Ta solute at the Σ5(310)[001] STGB in bcc W, one solute atom per 0.79 nm² | PBEsol (remark: the same calculation in r2SCAN missed its lab check) | solute segregation energy to the lowest-energy site from a substitutional site in bulk W (negative if bound) -0.12 eV